crystal; space group; theory; result
La2ScIn2; #127; DFT (r2SCAN); "first-neighbor distance r(In–In) 3.03 Å; d_NN(Sc–In) 3.15 Å; d_NN(La–In) 3.31 Å"
BaAg2O2; #141; r2SCAN shifted to the HSE06 gap; "static refractive index n(0) 2.25; high-frequency relative permittivity 5.05; n at 589 nm 2.36; long-wavelength Δn 0.013; birefringence (λ = 589 nm) 0.003; Abbe no. 14"